PBEsol run on tetragonal Ga₅NP₄ (space group I4̄) finished: ΔHf = -0.4 eV/atom
PET-OMAD-S (machine-learned potential) run on Rb2YGaBr6 (space group R-3) finished: ΔHf = -1.7 eV/atom
MS-PBEl run on tetragonal K₂NaZnF₆ (space group I4/m) (remark: doubtful: it includes the strain energy of another functional's geometry) finished: ΔHf = -2.3 eV/atom
RPA@r²SCAN run on trigonal CdZn₂O₃ (space group P3m1) finished: ΔHf = -1.5 eV/atom
r2SCAN run on rhombohedral CaHfO₃ (space group R3̄) finished: ΔHf = -3.6 eV/atom; vs observed: CaHfO3 (Pnma): formation enthalpy = -433 kcal/mol (298 K)
rev-vdW-DF2 run on cubic Rb₂ZrBr₆ (space group Fm3̄m) finished: ΔHf = -2.0 eV/atom
vdW-DF2 run on orthorhombic La₃YC₈ (space group Immm) (remark: doubtful: it includes the strain energy of another functional's geometry) finished: ΔHf = -0.5 eV/atom
r2SCAN run on ScZrCu2Ga2 (space group P-6m2) finished: ΔHf = -0.5 eV/atom
LAK run on tetragonal Hf₂Pd₃Ag (space group P4mm) finished: ΔHf = -0.6 eV/atom
r2SCAN run on CaPdZn (space group Imma) finished: ΔHf = -0.6 eV/atom
rSCAN run on tetragonal HfV₂Ga₄ (space group I4/mmm) (remark: doubtful: it includes the strain energy of another functional's geometry) finished: ΔHf = -0.4 eV/atom
PBEsol run on tetragonal Ti₂AgCu (space group P4mm) finished: ΔHf = -0.1 eV/atom
rVV10 run on Hg5SSe2Te2 (space group R3m) finished: ΔHf = -0.1 eV/atom
vdW-DF-C09 run on monoclinic KTlLi₄Nb₂S₈ (space group Pm) (remark: doubtful: it includes the strain energy of another functional's geometry) finished: ΔHf = -1.3 eV/atom
r²SCAN+rVV10 run on trigonal In₂Ga₂PSb₃ (space group P3m1) (remark: doubtful: it includes the strain energy of another functional's geometry) finished: ΔHf = -0.2 eV/atom
PET-OMat-S (machine-learned potential) run on TiRu2RhAl2 (space group Cmmm) finished: ΔHf = -0.8 eV/atom